We ran RPBE//rev-vdW-DF2 on the reaction NH3* → NH2* + H* on Ru(10-15) precovered with 2.2 tmm per nm² (1.35 nm² cell, tmm: trimethylenemethane) (remark: the layer has a lower arrangement that the search missed; counts from the reactant's rearranged layer; the top may be too high, as its layer is in a higher form than the reactant's; the search may have missed a lower arrangement of the layer) and found that its transition-state destabilization relative to the clean surface, both energies referenced to the gas (positive = less stable) is 0.05 eV.
We ran RPBE//rev-vdW-DF2 on the surface step Al(C2H5)3(ads) → Al(C2H5)2(ads) + C2H5(ads) on Al-terminated θ-CuAl2(001) with a preadsorbed hfac coverage of 1.1 nm⁻² (1.83 nm² cell, hfac: hexafluoroacetylacetonate) (remark: the surface itself rearranges; the clean surface's cell may differ in width) and found that its transition-state destabilization relative to the clean surface, both energies referenced to the gas (positive = less stable) is 0.30 eV.
We ran rev-vdW-DF2 on the reaction Si3H8* → SiH3SiH2* + SiH3* on Ni/Si-terminated NiSi(111) precovered with 1.9 dmap per nm² (1.54 nm² cell, dmap: 1-dimethylamino-2-propoxide) (remark: this method missed its lab check on clean surfaces' barriers; the layer has a lower arrangement that the search missed; getting through the layer probably has a higher barrier; only an estimate, as no saddle converged; the clean surface's cell may differ in width) and found that its transition-state destabilization relative to the clean surface, both energies referenced to the gas (positive = less stable) is 0.02 eV.
We ran RPBE//rev-vdW-DF2 on the reaction AlH3(N(CH3)3)* → AlH3* + N(CH3)3* on Rh(111) precovered with 1.9 acac per nm² (1.57 nm² cell, acac: acetylacetonate) (remark: the barrier may be too high, as the path starts above the reactants' lowest state; the clean surface was searched harder than the layer; only an estimate, as no saddle converged; the clean surface's cell may differ in width) and found that its transition-state destabilization relative to the clean surface, both energies referenced to the gas (positive = less stable) is 1.67 eV.
We ran r2SCAN+rVV10//rev-vdW-DF2 on the reaction Ir(EtCp)(cod)* → Ir(cyclo[C(CHCH3)CHCHCHCH])(cod)* + H* on Ir(211) precovered with 7.7 NH per nm² (1.82 nm² cell, cod: 1,5-cyclooctadiene) (remark: the same calculation in rev-vdW-DF2 missed its lab check on clean surfaces' barriers; the clean surface was searched harder than the layer; it binds differently on the clean surface) and found that its transition-state destabilization relative to the clean surface, both energies referenced to the gas (positive = less stable) is 4.49 eV.
When the reaction Si3H8* + Cl* -> SiH3SiH2SiH2* + HCl* on silicon-terminated Mo3Si(110) precovered with 8.9 Cl/nm² (surface cell area 1.35 nm²) is calculated with r2SCAN+rVV10//rev-vdW-DF2 (remark: the same calculation in rev-vdW-DF2 missed its lab check on clean surfaces' barriers; the barrier may be too high, as the path starts above the reactants' lowest state; the layer rearranges into a higher form than its reference, and a lower one may exist; it binds differently on the clean surface), the transition-state destabilization relative to the clean surface, both energies referenced to the gas (positive = less stable) is 5.41 eV.
When the reaction Si2Cl6* → SiCl2SiCl3* + Cl* on Si-terminated CoSi2(111) precovered with 0.7 iPr-dad per nm² (1.49 nm² cell, iPr-dad: 1,4-diisopropyl-1,4-diazabutadiene) is calculated with r2SCAN+rVV10//rev-vdW-DF2 (remark: the same calculation in rev-vdW-DF2 missed its lab check on clean surfaces' barriers; the clean surface's cell may differ in width), the transition-state destabilization relative to the clean surface, both energies referenced to the gas (positive = less stable) is 0.00 eV.
When the reaction AlCl3* → AlCl2* + Cl* on Al/Ni-terminated NiAl(110) precovered with 3.7 (Cp) per nm² (surface cell area 1.64 nm²) is calculated with r2SCAN+rVV10//rev-vdW-DF2 (remark: the same calculation in rev-vdW-DF2 missed its lab check on clean surfaces' barriers; the saddle has no imaginary mode on a rigid slab; it binds differently on the clean surface; the clean surface's cell may differ in width), the transition-state destabilization relative to the clean surface, both energies referenced to the gas (positive = less stable) is 1.29 eV.